At the r²SCAN+SOC level, the (110) surface plane of ZnW2Ti3 (space group P4/mmm) (9.0 Å thick) shows an E_vac − EF of 4.7 eV.
According to r2SCAN, the (100) surface of SrMnSi (space group P4/nmm) (7.9 Å film) has a magnetization M of 0.8 Bohr magnetons per atom.
According to PET-MAD-S 1.6 (machine-learned potential), Pt_Ir (site 1 of 4) in Ir9HfSc2 (space group P4/mmm) (1 out of 18) has a substitution energy of -0.5 eV.
According to PBEsol, InMn (space group P4/mmm) has a mean atomic volume of 16 Å3/atom.
At the HISS level, the (010) surface plane of Ge5Si (space group P21/m) (6.0 Å slab, dangling bonds saturated with H) shows a calculated bandgap of 2.4 eV.
According to HSE06, a neutral Al-on-Ga antisite (site 3 of 3) in InGa3Al3Sb7 (space group Imm2) (28-atom cell, from the pure elements) (remark: doubtful: it includes the strain energy of another functional's geometry) has an energy of formation of -0.1 eV.
According to HSE12, a (11-20) film of LaY4Al2 (about 8 Å thick (on the ordered crystal's own axes), with In for the outermost Al) has an E_vac − EF of 3.4 eV.
According to r2SCAN, Al_Ga (5-fold site) in Ga3AgPt4Ca2 (space group P-4m2) (1 out of 12) has a D(E) averaged from about 0.4 eV below to about 0.4 eV above EF of 0.344 states/eV per atom.
According to PET-MAD-S 1.6 (machine-learned potential), SnAg6Sr2 (space group P-3m1) has a formation energy of -0.2 eV atom⁻¹.
According to HISS, Pd_Pt^0 (next to 5 Ge, 2 Pd, 2 Pt and 1 Si) in Pt5Pd3Si2Ge6 (space group Pm) (periodic cell with 32 atoms) has a D(E) averaged from about 0.4 eV below to about 0.4 eV above EF of 0.215 states/eV per atom.
At the MACE-MPA-0 (machine-learned potential) level, a neutral Ag-on-Zr antisite (14-fold site) in Zr4PtAg (space group P4/mmm) (24-atom cell, from the pure elements) shows an energy of formation of 0.7 eV.
According to HSE06, P_Ge^0 in a sheet of germanium phosphide (periodic cell with 48 atoms) has an E_vac − EF of 4.1 eV.
At the HSE06 level, Na_Fe in iron disilicide (space group P4/mmm) (5.56% Na-doped) shows a D(E) averaged from about 0.4 eV below to about 0.4 eV above EF of 0.219 states/eV per atom.
At the HSE06 level, the (001) surface plane of Ag5Pd4 (space group I4/mmm) (6.0 Å thick) shows a calculated bandgap of 0.0 eV.
At the r²SCAN+rVV10 level, a 2D sheet of Th2S2SeH2 (space group R-3m) (N = 2 layers) shows an ionization potential of 7.5 eV.
At the optB88-vdW level, a neutral In vacancy in Ni6In2C (space group Fm-3m) (36-atom cell) shows a D(E) averaged from about 0.4 eV below to about 0.4 eV above EF of 0.502 states/eV per atom.
At the PET-OMat-S (machine-learned potential) level, Co2Ti3 (space group P4/mmm) shows a formation energy of -0.3 eV atom⁻¹.
At the r²SCAN+SOC level, the (010) surface plane of lapieite (NiCuSbS3) (11.1 Å thick) shows a CBM depth below vacuum of 5.0 eV.
According to HSE06, Hf2WAl2Ga (space group C2/m) has an aggregate compressional wave velocity VP of 5.237 km/s, a transverse elastic wave velocity in the polycrystal of 3.096 km/s and an elastic Debye temperature θD of 394.6 K.
According to r2SCAN, Vac_Sn^0 (site 1 of 2) in ordered Sn0.75Ge0.25O2 (space group C222) (36-atom supercell, referenced to the pure elements) has an energy of formation of 12.0 eV.
According to r2SCAN, Pt_Co in CoFe3P4 (space group Pm) (1 out of 4) (remark: doubtful) has a substitution energy of 0.5 eV.
At the LDA level, Ga_i^0 in Al4Ga3ZnCa2 (space group P-4m2) (periodic cell with 30 atoms) shows a D(E) averaged from about 0.4 eV below to about 0.4 eV above EF of 0.294 states/eV per atom.
At the HISS+SOC level, the (110) surface of BaTa2O6 (space group C2/m) (14.3 Å film) shows an ionization potential of 8.3 eV.
According to HSE06, Si_P (site 4 of 6) in Al3Ga5P6As2 (space group Cm) (1 out of 12) (remark: doubtful: it includes the strain energy of another functional's geometry) has a substitution energy of 2.2 eV.
According to r2SCAN, the (110) surface plane of CuPdV3 (space group I4mm) (4.2 Å thick) has a calculated bandgap of 0.0 eV.
At the HSE06 level, NiCo3 (space group I4/mmm) shows a D(E) averaged from about 0.2 eV below to about 0.2 eV above EF of 0.379 states/eV per atom, a spin polarization P close to the Fermi level of -48.80 % and a largest atomic spin magnetic moment of 1.957 Bohr magnetons.
At the PBEsol level, V6NiPt3 (space group Amm2) shows a mean atomic volume of 13 Å3/atom.
According to r2SCAN, AlV5 (space group Cmmm) has a calculated bandgap of 0.0 eV.
At the r2SCAN level, Ta_Hf in MoNb2Hf (space group F-43m) (1 out of 8) shows a D(E) averaged from about 0.4 eV below to about 0.4 eV above EF of 1.309 states/eV per atom.
At the HSE06 level, Sr3SeTe2 (space group P-3m1) shows a calculated max. energy gap near EF of 2.507 eV and a calculated HOMO-LUMO energy gap ΔEHL of 2.507 eV.
At the r2SCAN level, Zn substituting for Au in BaAuCu (space group P-6m2) (1 in 8) (remark: doubtful) shows a D(E) averaged from about 0.4 eV below to about 0.4 eV above EF of 0.427 states/eV per atom.
At the LDA level, Si substituting for Al (site 1 of 2) in LiHAlPO5 (space group P-1) (1 in 4) shows a net spin magnetic moment per cell of 0.917 Bohr magnetons and a largest atomic spin magnetic moment of 0.326 Bohr magnetons.